{"formula": "YCu3S3", "sg": "R-3", "case": "element: Cu, temperature: 600, vacancies: 4", "xc": "PET-MAD corrected by r2SCAN, by classical dynamics", "log10 Cu self-diffusivity (or upper limit) in MD simulations with a DFT-corrected force field at T = 600 K and 4% Cu-site vacancy concentration [cm²/s]": -6.72, "log₁₀ σ_Cu (ionic, 600 K, 4% of Cu sites vacant, MD with DFT-corrected potential, value or upper limit) [S/cm]": -1.68}